Computed values

Compound, Case, Method, Remark, "lg(r_net / s⁻¹) per site, competing pathways excluded, T = 150 °C", "lg(r_net / s⁻¹) per site, competing pathways excluded, T = 250 °C", "lg(r_net / s⁻¹) per site, competing pathways excluded, T = 350 °C", "lg(r_net / s⁻¹) per site, competing pathways excluded, T = 450 °C"
"aminated monoclinic HfO2(001), with 3.8 bridging NH2 and 3.8 bridging OH per nm²", "reaction C4H9S* → C4H8 + S* + H* at a full inhibitor layer of butanethiol (bound by BuSH + NH2* → C4H9S* + NH3; 3.8 per nm²), 1.06 nm² cell", transition-state theory on r2SCAN+rVV10, this method missed its lab check on layers' densities and losses; a higher saddle may lie on the way; other bonds change too; the slab has a lower form; with estimated vibrations, -21.0, -14.4, -9.9, -6.6